We ran HSE06 on O on Se's site beside a vacancy of Se in the same plane in free-standing monolayer 2H-WSe2 (remark: not checked against measurements) and found that its binding energy (positive if they attract) (between neutral defects) is 0.01 eV.